According to rev-vdW-DF2, BH2 adsorbed on Rh(211) precovered with 10.3 B per nm² (1.07 nm² cell) has a shortest interfacial B–Rh bond, adsorbate B to surface Rh of 2.14 angstrom, a shortest interfacial H–Rh bond, adsorbate H to surface Rh of 1.69 angstrom and a longest B-H bond length in the adsorbate of 1.39 angstrom.